Task: estimate the one-shot HSE06 on r²SCAN+rVV10 orbitals and geometries result for a freestanding (100)-oriented cubic Fm-3m HfO2 thin film with a thickness of 5 cation layers (no adsorbates, symmetry imposed) (remark: not checked against measurements; keeps its phase only while its symmetry is held; the k-mesh can miss a band edge).
Answer: E_ea relative to the bulk conduction-band edge (mean of both sides) 3.33 eV

Q: What does one-shot HSE06 on r²SCAN+rVV10 orbitals and geometries give for a free-standing (100) film of 6 cation layers cut from monoclinic (P21/c) Hf0.5Zr0.5O2 (Hf and Zr in alternate planes, bare) (remark: not checked against measurements; the k-mesh can miss a band edge)?
A: The E_ea relative to the bulk conduction-band edge (mean of both sides) is 3.11 eV.

Task: estimate the one-shot HSE06 on r²SCAN+rVV10 orbitals and geometries result for a vacuum-separated ZrO2 (001) slab containing 6 cation planes and constructed from the non-centrosymmetric orthorhombic structure (space group Pca2_1) (polar c axis, 1×2 supercell, 1 F⁻ adsorbed on the positive surface and as many O replaced by F on the negative surface per 53 Å² cell) (remark: not checked against measurements; the k-mesh can miss a band edge).
Answer: electron affinity from the bulk CBM at the positive polar surface 3.37 eV and E_ea relative to the bulk conduction-band edge (negatively polarised face) 2.91 eV